Simulation summary

r2SCAN run on polar orthorhombic (Pca21) ZrO₂ with In on 6.25% of the cation sites and Ta on 6.25% of the cation sites, zero pressure, one Zr₂₈In₂Ta₂O₆₄ SQS finished: average clamped static dielectric constant = 25.9, static dielectric tensor component ε_11 at fixed strain, with 1 along the long axis a = 21.8, static dielectric tensor component ε_22 at constant strain = 28.2, static dielectric constant along the polar c axis at fixed strain = 27.7
LDA run on a (100) superlattice of rutile TiO2 and GeO2, 7 and 1 cation planes in turn, stress-free, space group P2/m, the ideal rutile cell's axes, single domain at 0 K and fixed strain (remark: the same calculation in r2SCAN+rVV10 missed its lab check; undoped rutile TiO2 comes out much too soft) finished: avg. static dielectric constant κ = 140, total (electronic + ionic) out-of-plane dielectric constant = 75.0, static ε_r (E ∥ a) = 75.0, b-axis static k value = 101, static permittivity ε_c = 245
PBEsol run on aluminum-doped tetragonal Hf₀.₅Zr₀.₅O₂ (space group P42/nmc) with Al on 6.25% of its cation sites and compensating vacancies on 1.56% of its O sites, in-plane lattice fixed to the polar phase's (111) plane at 0% biaxial strain, most stable orientation of this phase, one Hf₁₅Zr₁₅Al₂O₆₃ special quasirandom structure (remark: the same calculation in r2SCAN+rVV10 missed its lab check; the tetragonal cell is distorted, and is tetragonal only on average; functionals disagree widely) finished: average clamped static dielectric constant = 56.7, static ε_zz at fixed strain, z along the film normal and the fourfold axis at about 55° to z = 39.0, lowest principal static dielectric constant at constant strain = 20.0, intermediate principal static dielectric constant at constant strain = 44.2, largest eigenvalue of the static dielectric tensor at fixed strain = 106.0
r2SCAN+rVV10 run on gadolinium-doped tetragonal ZrO₂ (space group P42/nmc) with Gd on 12.5% of its cation sites and compensating vacancies on 3.12% of its O sites, in-plane lattice fixed to the polar phase's (001) plane at -2% biaxial strain, most stable orientation of this phase, one Zr₂₈Gd₄O₆₂ special quasirandom structure (remark: this method missed its lab check) finished: average clamped static dielectric constant = 34.3, static ε_33^S/ε_0 (axis 3 along both the film normal and the fourfold axis) = 25.6, lowest principal static dielectric constant at constant strain = 25.5, intermediate principal static dielectric constant at constant strain = 35.3, largest eigenvalue of the static dielectric tensor at fixed strain = 42.3
r2SCAN+rVV10 run on cation–anion codoped Pca2₁ ZrO₂ (Sc on 12.5% of cation sites, F on 6.25% of anion sites), zero pressure, one Zr₂₈Sc₄O₆₀F₄ SQS finished: average clamped static dielectric constant = 23.2, static dielectric tensor component ε_11 at fixed strain, with 1 along the long axis a = 20.2, static dielectric tensor component ε_22 at constant strain = 24.1, static dielectric constant along the polar c axis at fixed strain = 25.4
PBEsol run on vacancy-compensated Mg-doped Pca2₁ ZrO₂, Mg on 3.12% of cation sites and vacancies on 1.56% of O sites, (001) film, 0% epitaxial strain, one Zr₃₁MgO₆₃ SQS supercell (remark: not checked against measurements) finished: average clamped static dielectric constant = 26.2, static relative permittivity ε_r along the film normal at constant strain = 28.2, direction-averaged optical permittivity = 5.43, static dielectric tensor component ε_11 at fixed strain, with 1 along the long axis a = 22.3, static dielectric tensor component ε_22 at constant strain = 28.1, static dielectric constant along the polar c axis at fixed strain = 28.2
LDA run on coherent rutile TiO₂/SnO₂ multilayer with periodic (100) stacking, 5/1 cation-layer stacking, stress-free P2/m structure, axes of ideal rutile, monodomain, clamped-cell response at 0 K (remark: the same calculation in r2SCAN+rVV10 missed its lab check; the rutile cell can't hold a distortion that may lower it; functionals disagree on whether it's polar; undoped rutile TiO2 comes out much too soft) finished: avg. static dielectric constant κ = 313, total (electronic + ionic) out-of-plane dielectric constant = 55.6, static ε_r (E ∥ a) = 55.6, b-axis static k value = 103, static permittivity ε_c = 780
HSE06 run on yttrium-doped tetragonal HfO₂ (space group P42/nmc) with Y on 18.8% of its cation sites and compensating vacancies on 4.69% of its O sites, zero pressure, one Hf₂₆Y₆O₆₁ SQS (remark: the same calculation in r2SCAN+rVV10 missed its lab check; the tetragonal cell is distorted, and is tetragonal only on average; linear only in small fields; nearer to cubic than to tetragonal) finished: average clamped static dielectric constant = 28.3, lowest principal static dielectric constant at constant strain = 24.6, intermediate principal static dielectric constant at constant strain = 25.6, largest eigenvalue of the static dielectric tensor at fixed strain = 34.7
PBEsol run on (Al + Sb)-doped rutile TiO₂ (8-f.u. cell, Ti sites substituted with 1 Al and 1 Sb), lowest-energy configuration found, relaxed at zero stress, space group Cm, ideal rutile axes a ≤ b, single domain, clamped, 0 K (remark: the same calculation in r2SCAN+rVV10 missed its lab check; functionals disagree on whether it's polar; the cell is polar, so this may be a frozen ferroelectric's response; undoped rutile TiO2 comes out much too soft) finished: avg. static dielectric constant κ = 163, static ε_r (E ∥ a) = 157, b-axis static k value = 157, static permittivity ε_c = 176
PBEsol run on Ruddlesden-Popper Sr5Ti4O13, (001) film at -0.5% biaxial strain, space group Ccce, the ideal Ruddlesden-Popper cell's axes a ≤ b, single domain at 0 K and fixed strain (remark: the same calculation in r2SCAN+rVV10 missed its lab check) finished: avg. static dielectric constant κ = 313, static dielectric constant ε_s normal to the film plane = 55.8, static ε_r (E ∥ a) = 441, b-axis static k value = 441, static permittivity ε_c = 55.8
HSE06 run on (Gd, Ta) co-doped monoclinic ZrO₂ (P21/c) with 6.25% Gd and 6.25% Ta on the cation sites, zero pressure, one Zr₂₈Gd₂Ta₂O₆₄ SQS finished: average clamped static dielectric constant = 19.9, lowest principal static dielectric constant at constant strain = 16.5, intermediate principal static dielectric constant at constant strain = 20.7, largest eigenvalue of the static dielectric tensor at fixed strain = 22.5
r2SCAN+rVV10 run on monoclinic P21/c ZrO₂ doped with 6.25% Ti on the cation sites, in-plane lattice fixed to the polar phase's (111) plane at -2% biaxial strain, most stable orientation of this phase, one Zr₃₀Ti₂O₆₄ special quasirandom structure (remark: not checked against measurements; the monoclinic phase is strongly distorted) finished: average clamped static dielectric constant = 23.6, clamped out-of-plane static permittivity, long axis ≈55° and twofold axis ≈55° from the film normal, normal within its acute angle = 21.4, direction-averaged optical permittivity = 4.96, lowest principal static dielectric constant at constant strain = 17.1, intermediate principal static dielectric constant at constant strain = 23.2, largest eigenvalue of the static dielectric tensor at fixed strain = 30.6
LDA run on Pca2₁ ZrO₂ with an uncompensated oxygen-vacancy concentration of 3.12% of the O sublattice, -2% biaxially strained (111) film, modeled with a cell of Zr₃₂O₆₂ (remark: not checked against measurements) finished: average clamped static dielectric constant = 23.5, static relative permittivity ε_r along the film normal at constant strain = 24.8, direction-averaged optical permittivity = 6.07, static dielectric tensor component ε_11 at fixed strain, with 1 along the long axis a = 20.7, static dielectric tensor component ε_22 at constant strain = 24.8, static dielectric constant along the polar c axis at fixed strain = 24.9
PBEsol run on lanthanum-doped tetragonal Hf₀.₅Zr₀.₅O₂ (space group P42/nmc) with La on 6.25% of its cation sites and compensating vacancies on 1.56% of its O sites, in-plane lattice fixed to the polar phase's (001) plane at -1% biaxial strain, most stable orientation of this phase, one Hf₁₅Zr₁₅La₂O₆₃ special quasirandom structure (remark: the same calculation in r2SCAN+rVV10 missed its lab check; the tetragonal cell is distorted, and is tetragonal only on average) finished: average clamped static dielectric constant = 59.5, static ε_zz at fixed strain, z along the film normal and the fourfold axis normal to z = 57.2, lowest principal static dielectric constant at constant strain = 22.6, intermediate principal static dielectric constant at constant strain = 55.6, largest eigenvalue of the static dielectric tensor at fixed strain = 100.2
PBEsol run on W-doped polar orthorhombic (Pca2_1) HfO₂ with W on 12.5% of the cation sites and compensating vacancies on 6.25% of the cation sites, zero pressure, one Hf₂₆W₄O₆₄ SQS finished: average clamped static dielectric constant = 25.8, static dielectric tensor component ε_11 at fixed strain, with 1 along the long axis a = 21.7, static dielectric tensor component ε_22 at constant strain = 28.0, static dielectric constant along the polar c axis at fixed strain = 27.8
PBEsol run on P42/nmc Y:ZrO₂ (12.5% Y on the cation sublattice, 3.12% compensating V_O on the O sublattice, dopants filling adjacent (010) cation planes in sequence, indexed in the polar-phase cell), Zr₂₈Y₄O₆₂ supercell, cell shape and volume relaxed to zero stress (remark: the same calculation in r2SCAN+rVV10 missed its lab check; the tetragonal cell is distorted, and is tetragonal only on average) finished: average clamped static dielectric constant = 36.5, lowest principal static dielectric constant at constant strain = 28.8, intermediate principal static dielectric constant at constant strain = 34.3, largest eigenvalue of the static dielectric tensor at fixed strain = 46.2
PBEsol run on calcium-doped tetragonal HfO₂ (space group P42/nmc) with Ca on 6.25% of its cation sites and compensating vacancies on 3.12% of its O sites, in-plane lattice fixed to the polar phase's (111) plane at +2% biaxial strain, most stable orientation of this phase, one Hf₃₀Ca₂O₆₂ special quasirandom structure (remark: the same calculation in r2SCAN+rVV10 missed its lab check; the tetragonal cell is distorted, and is tetragonal only on average; functionals disagree widely) finished: average clamped static dielectric constant = 42.7, static ε_zz at fixed strain, z along the film normal and the fourfold axis at about 55° to z = 24.3, lowest principal static dielectric constant at constant strain = 22.2, intermediate principal static dielectric constant at constant strain = 26.7, largest eigenvalue of the static dielectric tensor at fixed strain = 79.0
r2SCAN+rVV10 with PBEsol's Born charges and ε∞ run on BaSnO₃ (perovskite), single-domain R3̄m phase at 0 K, (111) thin film with -2% in-plane biaxial strain, axes a_pc ≤ b_pc ≤ c_pc, strain held fixed (remark: not checked against measurements) finished: avg. static dielectric constant κ = 16.9, static dielectric constant ε_s normal to the film plane = 18.4, static ε_r (E ∥ a) = 16.9, b-axis static k value = 16.9, static permittivity ε_c = 16.9
PBEsol run on anatase TiO₂/SiO₂ (001) superlattice, 1 and 1 cation planes in turn, stress-free, space group I-4m2, the ideal anatase cell's axes a ≤ b, single domain at 0 K and fixed strain (remark: the same calculation in r2SCAN+rVV10 missed its lab check) finished: avg. static dielectric constant κ = 14.6, total (electronic + ionic) out-of-plane dielectric constant = 11.9, static ε_r (E ∥ a) = 15.9, b-axis static k value = 15.9, static permittivity ε_c = 11.9
PBEsol run on polar orthorhombic (Pca21) ZrO2 with Ca on 9.38% of the cation sites and compensating vacancies on 4.69% of the O sites, stress-free, one quasi-random Zr29Ca3O61 cell (remark: the polar phase is strongly distorted) finished: average clamped static dielectric constant = 28.8, static dielectric tensor component ε_11 at fixed strain, with 1 along the long axis a = 25.8, static dielectric tensor component ε_22 at constant strain = 27.8, static dielectric constant along the polar c axis at fixed strain = 32.8
LDA run on t-phase Hf₀.₅Zr₀.₅O₂ (space group P42/nmc) with 6.25 cation% Si, in-plane lattice fixed to the polar phase's (001) plane at +2% biaxial strain, most stable orientation of this phase, one Hf₁₅Zr₁₅Si₂O₆₄ special quasirandom structure (remark: the same calculation in r2SCAN+rVV10 missed its lab check; the tetragonal cell is distorted, and is tetragonal only on average) finished: average clamped static dielectric constant = 23.2, static ε_zz at fixed strain, z along the film normal and the fourfold axis normal to z = 25.8, lowest principal static dielectric constant at constant strain = 19.1, intermediate principal static dielectric constant at constant strain = 23.9, largest eigenvalue of the static dielectric tensor at fixed strain = 26.4
r2SCAN+rVV10 run on vacancy-compensated Be-doped Pca2₁ HfO₂, Be on 6.25% of cation sites and vacancies on 3.12% of O sites, zero pressure, one Hf₃₀Be₂O₆₂ SQS finished: average clamped static dielectric constant = 21.0, static dielectric tensor component ε_11 at fixed strain, with 1 along the long axis a = 18.3, static dielectric tensor component ε_22 at constant strain = 22.1, static dielectric constant along the polar c axis at fixed strain = 22.5
LDA run on Hf₀.₅Zr₀.₅O₂ (monoclinic, P21/c), in-plane lattice fixed to the polar phase's (111) plane at 0% biaxial strain, most stable orientation of this phase, one Hf₁₆Zr₁₆O₆₄ special quasirandom structure (remark: not checked against measurements; the monoclinic phase is strongly distorted) finished: average clamped static dielectric constant = 23.5, clamped out-of-plane static permittivity, long axis ≈55° and twofold axis ≈55° from the film normal, normal within its acute angle = 21.0, direction-averaged optical permittivity = 5.12, lowest principal static dielectric constant at constant strain = 16.2, intermediate principal static dielectric constant at constant strain = 22.5, largest eigenvalue of the static dielectric tensor at fixed strain = 31.6
HSE06 run on Ge-doped monoclinic ZrO₂ (P21/c) with 12.5% of the cations substituted and the dopants clustered on neighboring sites, Zr₂₈Ge₄O₆₄ supercell, cell shape and volume relaxed to zero stress finished: average clamped static dielectric constant = 19.9, lowest principal static dielectric constant at constant strain = 16.8, intermediate principal static dielectric constant at constant strain = 20.5, largest eigenvalue of the static dielectric tensor at fixed strain = 22.5